Computed values

Formula; Space group; Functional; Incompressibility [GPa]
orthorhombic Ba2AlSbTe5; Cmc2_1; r²SCAN+rVV10; 34
Ag2PdF5; C2/c; r2SCAN; 60